Calculated properties

- SiF3* on Mo(321): rev-vdW-DF2 shortest F-Mo distance (adsorbate F, surface Mo) 2.26 Å, shortest Si-Mo distance (adsorbate Si, surface Mo) 2.51 Å, longest fluorine-silicon bond length in the adsorbate 1.73 Å
- Mo(HF)(NH)F5 adsorbed on Mo/N-terminated β-Mo2N(001): rev-vdW-DF2 (remark: a bond is so stretched that an adsorbate may be little more than its pieces; some starts fell apart, so it may be short-lived) shortest F-Mo distance (adsorbate F, surface Mo) 2.05 Å, shortest N-Mo distance (adsorbate N, surface Mo) 2.04 Å, longest molybdenum-fluorine bond length in the adsorbate 2.16 Å, r(Mo–N) within the adsorbate 1.89 Å